Calculated properties

Within r2SCAN, a neutral Ta vacancy (site 2 of 2) in Ta3Mo [Immm] (36-atom cell, Ta-rich) is found to have a ΔEf of 3.54 eV. V_{Zr}^0 (12-fold site) in tetragonal Ag1 Pd1 Zr4 [P4/mmm] (24-atom cell, from the pure elements) was studied in MACE-MPA-0 (machine-learned potential), where its ΔEf equals 2.36 eV.